crystal, space group, lab value, theory, result
SnSeS, P3m1, -, r²SCAN, atomic volume 26.1 Å³/atom
monoclinic FeNbO4, P2/c, -, r²SCAN, E_f -2.34 eV atom⁻¹
MnFeScO4, P4122, -, r²SCAN, net magnetization 0.00 μB per atom
BaB6, Pm-3m, density = 4.25 g/cm³ (X-ray density), PBE, D_calc 4.32 g cm⁻³; cohesive energy of the solid 6.06 eV atom⁻¹; Fermi-level density of states 0.02 per eV per atom